## NbMoS3Se (space group Cm), Bi substituting for Se (next to 3 Mo), 1 in 6
r²SCAN+rVV10 results
density of states within about 0.4 eV of the Fermi level: 0.370 states/eV per atom
spin polarisation near the Fermi level: -1.35 %
largest spin moment on one atom: 0.268 μB

## Hf<sub>3</sub>Pt<sub>2</sub>PdZnIn<sub>2</sub> (space group Cm, monoclinic), neutral Pd-on-Hf antisite (6-fold site), 27 atoms per supercell
HISS results
remark: doubtful: a label or description may not fit the structure that was computed
density of states within about 0.4 eV of the Fermi level: 0.373 states/eV per atom

## AgCdGaTe<sub>2</sub>Se (space group Cc, monoclinic)
r2SCAN results
remark: doubtful
hole mass (harmonic mean over directions): 0.189 m_e

## Cu2HgSnSeS3 (space group Cm)
SOGGA results
formation energy: -0.29 eV per atom